Simulation summary

At the DFT-LDA level, LiBiO3 (No. 167) shows an average volume per atom of 12.0 Å³/atom.
According to DFT-LDA, the TiMoC2 (11-20) surface (No. 166) (9.1 Å film) has a density of electronic states g(E) within roughly 0.2 eV on either side of the Fermi level of 0.455 states/eV per atom.
At the DFT-LDA level, TiTaSi4 (No. 22) shows an average volume per atom of 13.9 Å³/atom.
According to HSE06@PBE, the GaAlN2 (11-20) surface (No. 156) (9.5 Å film) has an electron affinity of 3.22 eV.
At the r²SCAN level, the (001) surface of NiFe (Pmma) (4.3 Å film) shows a surface energy γ of 2.08 J/m^2.
At the rev-vdW-DF2 level, a nanosheet of Mo3ReS5Te3 (No. 8) (1 layer) (remark: doubtful) shows a workfunction of 4.89 eV.
According to GGA-PBEsol, MoAsP (No. 8) has a density of electronic states g(E) within roughly 0.4 eV on either side of the Fermi level of 0.326 states/eV per atom and a ΔH_mix relative to MoP2 (C2/m) and MoAs2 (C2/m) of 24.32 meV atom⁻¹.
According to PW91, the (11-20) surface of δ-WN (P-6m2) (10.0 Å film) (remark: doubtful: it includes the strain energy of another functional's geometry) has a surface energy γ of 1.72 J/m^2.